r2SCAN+rVV10 predicts that a-HfO2–Al2O3–La2O3 (94.7 mol% HfO2, 2.6 mol% Al2O3, 2.6 mol% La2O3) (remark: a learned potential made the glass) has a density of 9.036 g/cm³, a Young's modulus of 156 GPa, a mean coordination of the cations of 6.36, a mean bond length of 2.115 Å and a formation energy of -3.72 eV/atom. r2SCAN with HSE06's shift gives amorphous Sb46Se54 (remark: a learned potential made the glass; this method failed a lab check: Tauc gap, between like materials) a calculated Tauc gap of 1.01 eV. r2SCAN predicts that amorphous Co50Fe26B15Zr9 (remark: a learned potential made the glass) has a density of 7.877 g/cm³, a mean coordination of 12.2, a mean bond length of 2.527 Å and a formation energy of -0.0348 eV/atom. r2SCAN gives a-(SiO2)0.75(B2O3)0.25 (remark: a learned potential made the glass) a static dielectric constant of 3.63. r2SCAN predicts that amorphous Si44Al36Y20 oxynitride with 20% N (remark: a learned potential made the glass) has a static dielectric constant of 9.85. r2SCAN+rVV10 gives a-Se60Sb40 (remark: a learned potential made the glass) a density of 5.209 g/cm³, a Young's modulus of 18.2 GPa, a mean coordination of 2.54 and a formation energy of -0.195 eV/atom. r2SCAN with HSE06's shift gives a-Si12Te49Se39 (at.%) (remark: a learned potential made the glass; this method failed a lab check: Tauc gap, between like materials) a calculated Tauc gap of 0.717 eV. r2SCAN predicts that Fe76Si5B19 metallic glass (at.%) (remark: a learned potential made the glass) has a density of 7.166 g/cm³, a mean coordination of 12.1, a mean bond length of 2.476 Å and a formation energy of -0.00481 eV/atom. r2SCAN+rVV10 predicts that a-B0.62Al0.3Y0.08ON0.33 (remark: a learned potential made the glass) has a density of 2.658 g/cm³, a Young's modulus of 87.0 GPa, a mean coordination of the cations of 3.69, a mean bond length of 1.683 Å and a formation energy of -2.38 eV/atom. r2SCAN with HSE06's shift gives a-La0.95Hf0.05O1.21N0.21 (remark: a learned potential made the glass) a calculated Tauc gap of 3.22 eV and a refractive index at 633 nm of 2.194. r2SCAN with HSE06's shift gives a-ZrO2–TiO2–SiO2 (50 mol% ZrO2, 33 mol% TiO2, 17 mol% SiO2) (remark: a learned potential made the glass) a calculated Tauc gap of 4.33 eV and a refractive index at 633 nm of 2.128. r2SCAN with HSE06's shift predicts that amorphous Si55K30Na15 oxide (remark: a learned potential made the glass) has a calculated Tauc gap of 5.59 eV and a refractive index at 633 nm of 1.495.